{"compound": "C5H5ON3", "space_group": "P-1", "method": "r2SCAN+rVV10", "m_e* (DOS) [m_0]": 4.1, "N_c at 300 K [per cm³]": 2.1e+20, "gap to the next-higher conduction band [eV]": 0.19, "hole effective mass m_p* [m_0]": 2.4, "m*_DOS,h [m_0]": 7.5, "effective density of states in the valence band at 300 K [per cm³]": 5.1e+20}
{"compound": "SrCuCmS3", "space_group": "Cmcm, #63", "method": "r2SCAN", "m_h* along a [m_0]": 1.0, "effective mass of holes in the c direction [m_0]": 1.7, "m_h* along b [m_0]": 2.6}
{"compound": "Sr3AsBrCl2", "space_group": "P4/mmm", "method": "r2SCAN+rVV10", "G-modulus [GPa]": 22.9, "Young's modulus [GPa]": 56.5, "negative ratio of transverse to axial strain": 0.24, "density ρ [g/cm3]": 3.56, "K [GPa]": 35.6, "universal elastic anisotropy (A_U)": 1.2}
{"compound": "Zn(AsF6)F", "space_group": "Imma", "method": "r2SCAN", "main component V_zz of the EFG tensor at Zn [×10²¹ V/m²]": -10.1, "Zn quadrupolar asymmetry parameter η_Q": 0.00, "magnitude of the Zn quadrupole coupling constant [MHz]": 29.8, "highest nuclear quadrupole resonance frequency of zinc [MHz]": 8.94, "main component V_zz of the EFG tensor at As [×10²¹ V/m²]": -9.09, "As quadrupolar asymmetry parameter η_Q": 0.10}
{"compound": "NiVSe3", "space_group": "Ama2, #40", "method": "r2SCAN+rVV10", "average Bader volume per Ni atom [Å3]": 12.5, "average Bader volume per V atom [Å3]": 9.7, "average Bader volume per Se atom [Å3]": 26.5}
{"compound": "HfTi2Fe3", "space_group": "P4/mmm, #123", "method": "r2SCAN", "first-neighbor distance r(Ti–Fe) [Å]": 2.57, "first-neighbor distance r(Hf–Fe) [Å]": 2.67}
{"compound": "LaP3O9", "space_group": "C2221", "method": "r2SCAN", "slope of E_g versus pressure [meV/GPa]": 110, "calculated volume deformation potential of the band gap a_V [eV]": -7.43, "calculated hydrostatic deformation potential of the lowest direct gap (dE/d ln V) [eV]": -7.39, "K [GPa]": 67.5}
{"compound": "LiGd4AuO8", "space_group": "Cmmm, #65", "method": "HSE06", "calculated minimum vertical gap between the valence and conduction bands [eV]": 3.63, "calculated electronic band gap E_g with SOC included [eV]": 3.64}
{"compound": "CuAu5", "space_group": "P-62m, #189", "method": "r2SCAN", "real part of the dielectric function at 633 nm": -8.3, "imaginary part of the dielectric constant at a wavelength of 633 nm": 8.1}
{"compound": "Ba3Pt4As4", "space_group": "Immm, #71", "method": "r2SCAN", "G-modulus [GPa]": 36.7, "Young's modulus [GPa]": 95.8, "negative ratio of transverse to axial strain": 0.31, "density ρ [g/cm3]": 9.42, "K [GPa]": 81.5, "universal elastic anisotropy (A_U)": 0.30}
{"compound": "PbGd2Br2", "space_group": "P-3m1, #164", "method": "r2SCAN+rVV10 shifted to the HSE06 gap", "refractive index n (λ → ∞)": 3.67, "clamped-ion dielectric permittivity ε(∞)": 13.4, "real refractive index (589 nm)": 2.20, "birefringence Δn at long wavelengths": 1.066, "birefringence at 589 nm": 1.880, "photon energy hν at the 1 per micron onset of direct absorption [eV]": 0.81}
{"compound": "Ba2ScO3F", "space_group": "I4mm, #107", "method": "r2SCAN", "electron occupation of the 2p subshell per fluorine atom": 5.8, "centre of gravity of the occupied F 2p states with respect to the top of the valence band [eV]": -4.17}